{"compound": "As1 Fe2 O3 Sr2", "space_group": "P4/nmm", "method": "DFT-r2SCAN", "magnetic moment per atom [μB/atom]": 0.00}
{"compound": "Al1 Fe1 La2 O6", "space_group": "R-3", "method": "r2SCAN+U", "V/N [Å³ per atom]": 11.6}
{"compound": "Ca1 La1 Mg1 O6 Ta1", "space_group": "Pc", "method": "DFT-r2SCAN", "bulk modulus B [GPa]": 154}
{"compound": "Ge2 Mn1 Re1", "space_group": "P21/m", "method": "DFT-r2SCAN", "density [g/cm³]": 10.39, "E_compound − E_competing phases [meV atom⁻¹]": 68, "cohesive energy of the solid [eV atom⁻¹]": 4.64, "electronic DOS g(EF) [per eV per atom]": 0.38}
{"compound": "Ge1 Mn1 O6 Ti2", "space_group": "P1", "method": "r2SCAN+U", "density [g/cm³]": 5.02, "E_compound − E_competing phases [meV atom⁻¹]": 155}
{"compound": "SrTiTeO5", "space_group": "P21/c", "method": "the learned potential PET-MAD, at its own relaxed structure and not DFT's", "volume after relaxation with a machine learning potential [Å³ per atom]": 15.24, "formation energy from a machine learning potential at its own optimized geometries [eV atom⁻¹]": -2.483, "machine-learned force field energy above the hull of competing phases at MLFF-optimised geometries [meV atom⁻¹]": 90}
{"compound": "As2 Se3 V3", "space_group": "Pm", "method": "r2SCAN+rVV10", "remark": "the magnetic order is undecided", "maximum magnetic moment on an individual atom [μ_B]": 2.25, "magnetic polarization J [T]": 0.02, "absolute spin polarisation at the Fermi level [%]": 7}
{"compound": "Ti2GeTc3O12", "space_group": "I41md", "method": "r2SCAN+U", "density [g/cm³]": 5.70, "E_compound − E_competing phases [meV atom⁻¹]": 13}
{"compound": "Ca1 O4 Ru2", "space_group": "Pnma", "method": "DFT-r2SCAN", "V/N [Å³ per atom]": 10.9}
{"compound": "Ir1 O7 V2", "space_group": "Pa-3", "method": "r2SCAN+rVV10", "density [g/cm³]": 4.33, "E_compound − E_competing phases [meV atom⁻¹]": 92, "cohesive energy of the solid [eV atom⁻¹]": 5.70, "electronic DOS g(EF) [per eV per atom]": 0.30}
{"compound": "Al2 Ga4 S3 Te3", "space_group": "Cm", "method": "G0W0 from r2SCAN (with r2SCAN's spin-orbit coupling added)", "computed G0W0+SOC direct band gap [eV]": 1.63, "computed G0W0+SOC direct–fundamental gap difference [eV]": 0.14}
{"compound": "Sc4FeSi", "space_group": "I422", "method": "DFT-r2SCAN", "magnetic moment per atom [μB/atom]": 0.05}